1. iron tantalum niobium sulfide (FeTaNbS6) (P1, #1): BEEF-vdW (remark: doubtful) m_e* 1.35 m_0
2. zinc aluminum gallium selenide (ZnAlGaSe4) (Imma, #74): vdW-DF (remark: doubtful: the gap is so narrow that the bands may be inverted) m_e* 0.04 m_0